First-principles data

| compound | symmetry | system | measured | theory | remark | result |
|---|---|---|---|---|---|---|
| orthorhombic AlN2Sc | Pmmn, orthorhombic | (010) surface plane, 6.5 Å thin film | - | DFT (PBEsol) | - | E_vac − E_VBM 4.03 eV |
| MnP-type zirconium monotelluride | - | (100) surface plane, 3.7 Å thin film | - | DFT (PBE) | - | theoretical band-gap energy 0.00 eV |
| CdMgZn2O4 | Pm | - | - | DFT (PBEsol) | - | avg. distance from Zn to its 4 NNs 1.988 angstrom; avg. distance from Mg to its 4 NNs 1.989 angstrom |
| rock-salt TaC | Fm-3m | Cl substituting for C, 1 in 16 | - | DFT (PBE) | - | N(E) within ~0.4 eV of E_F 0.302 states/eV per atom |
| rhombohedral KO3RbSn2 | R-3m, rhombohedral | - | - | DFT (PBEsol) | - | elastic stiffness c33 52.83 GPa; elastic stiffness c44 10.06 GPa; maximum phonon frequency at Γ (simulation cell) 678.5 1/cm; VRH Poisson's ratio 0.234; isotropic aggregate V_P 3.602 km s⁻¹; transverse acoustic velocity v_T in polycrystalline form 2.124 km s⁻¹ |
| sinoite (disilicon dinitride oxide) | - | (110) surface plane, 9.4 Å thin film | - | HSE06 hybrid DFT | - | theoretical E_g (direct) 5.359 eV |
| NbWMo | P3m1 | neutral Nb-on-W antisite, 27-atom cell | - | TPSS | - | N(E) within ~0.4 eV of E_F 0.512 states/eV per atom |
| cubic C (carbon) | Fd-3m, cubic | (111) surface plane, 10.3-Å-thick slab passivated with hydrogen | bulk C (diamond, Fd-3m): smallest direct gap = 7.4 eV (298 K) | DFT (PBE) | - | theoretical E_g (direct) 2.764 eV |
| orthorhombic AlCdIn2Ni4Zr2 | Amm2, orthorhombic | - | - | MACE-MPA-0 (machine-learned potential) | - | compression modulus 105 GPa |
| rhombohedral Mg4O5Zn | R-3m, rhombohedral | neutral Li interstitial, 40-atom supercell, referenced to the pure elements | - | SevenNet-0 (machine-learned potential) | - | formation energy 2.75 eV |
| monoclinic AgAsO2 | C2, monoclinic | (001) surface plane, 18.9 Å thin film | - | r2SCAN meta-GGA | - | EA 2.70 eV |
| hexagonal Ti3Zr | P63/mmc, hexagonal | - | - | PET-MAD-S 1.6 (machine-learned potential) | - | atomic volume 19.1 Å³ per atom |
| orthorhombic GeSi3 | Pmm2, orthorhombic | In substituting for Si (site 2 of 3), +1% (100) biaxial strain ({110} of the parent cubic lattice), 1 out of 24 replaced | - | PET-OMAD-S (machine-learned potential) | - | substitution energy E_sub 0.91 eV |
| RhCu | P-6m2 | (11-20) surface, 4.0 Å film | - | DFT (PBE) | - | mean nearest-neighbour distance 2.485 angstrom; film thickness measured between the outermost atomic centers 2.470 angstrom; separation of the closest pair of atoms 2.432 angstrom |
| layered hexagonal aluminium nitride | P63/mmc, hexagonal | Mg substituting for Al, 1 out of 16 | - | DFT (PBEsol) | - | a-axis lattice constant 3.308 angstrom; length of lattice vector c 4.177 angstrom; mean dopant-site bond length (CN = 5) 2.064 angstrom; volume change per atom 1.319 % |
| orthorhombic HfSi2Ti | Pmc21, orthorhombic | (010) surface plane, 5.1 Å thin film | - | r2SCAN meta-GGA | doubtful: it includes the strain energy of another functional's geometry | surface energy σ 2.47 J/m² |